First-principles data

crystal & symmetry & system & theory & result \\
\hline
BaAgGe & P63/mmc & spin-orbit: if heavy & r2SCAN meta-GGA & Allen–Dynes logarithmic average frequency 9.1 meV; clean-limit London penetration depth (r2SCAN, with any spin-orbit correction) 59 nm; clean-limit coherence length (r2SCAN, with any SOC correction) 555 nm; r2SCAN Fermi-surface spread of the superconducting gap Δk, including any spin-orbit correction 80 %; λ⟨ω²⟩ (r2SCAN, with any SOC correction) 60 meV² \\
Ba₃Nb₂S₇ & I4/mmm, tetragonal & - & DFT (PBEsol) & Allen–Dynes logarithmic average frequency 17.2 meV; λ × mean-squared phonon energy 148 meV² \\
Ca3Pd4Ge4 & Immm & spin-orbit: if heavy & r2SCAN meta-GGA & Allen–Dynes logarithmic average frequency 13.8 meV; clean-limit London penetration depth (r2SCAN, with any spin-orbit correction) 62 nm; clean-limit coherence length (r2SCAN, with any SOC correction) 3814 nm; λ⟨ω²⟩ (r2SCAN, with any SOC correction) 100 meV² \\
D019 MgCd₃ & - & - & DFT (PBEsol) & Allen–Dynes logarithmic average frequency 9.1 meV; λ × mean-squared phonon energy 60 meV² \\
YZrN2 & R-3m & spin-orbit: if heavy & r2SCAN meta-GGA & Allen–Dynes logarithmic average frequency 37.5 meV; clean-limit London penetration depth (r2SCAN, with any spin-orbit correction) 39 nm; clean-limit coherence length (r2SCAN, with any SOC correction) 461 nm; r2SCAN Fermi-surface spread of the superconducting gap Δk, including any spin-orbit correction 41 %; λ⟨ω²⟩ (r2SCAN, with any SOC correction) 909 meV² \\
fcc In & - & spin-orbit: if heavy & r2SCAN meta-GGA & Allen–Dynes logarithmic average frequency 4.5 meV; clean-limit London penetration depth (r2SCAN, with any spin-orbit correction) 29 nm; clean-limit coherence length (r2SCAN, with any SOC correction) 128 nm; r2SCAN Fermi-surface spread of the superconducting gap Δk, including any spin-orbit correction 26 %; λ⟨ω²⟩ (r2SCAN, with any SOC correction) 63 meV² \\
Al₅Si & P4/mmm, tetragonal & - & DFT (PBEsol) & Allen–Dynes logarithmic average frequency 17.8 meV; clean-limit London penetration depth 22 nm; superconducting coherence length in the clean limit 188 nm; relative spread of the superconducting gap Δk across the Fermi surface 150 %; λ × mean-squared phonon energy 402 meV² \\